DFT results

crystal, space group, theory, remark, formation enthalpy [eV per atom], experiment
CdAu6Li, "P4/mmm, No. 123", DFT-PBEsol, -, -0.24, -
GeSi3C4, Cm, PET-OMAD-S (machine-learned potential), -, 0.59, -
ScLiS2, "P-6m2, No. 187", DFT (LDA), -, -1.82, -
ordered Ge0.5Si0.5O2, "Immm, No. 71", DFT (LDA), doubtful: it includes the strain energy of another functional's geometry, -2.52, -
Zr4CN3, "Cmmm, No. 65", TPSS, doubtful: it includes the strain energy of another functional's geometry, -1.68, -
Mn3SnO, R-3m, DFT-PBE, -, -0.29, -
Mo2TiWS8, "Pmm2, No. 25", optB88-vdW, -, -1.16, -
tin(II) oxide, "Pmn21, No. 31", rev-vdW-DF2, -, -1.37, "SnO (P4/nmm): formation enthalpy = -68.4 kcal/mol (single crystal, 298 K)"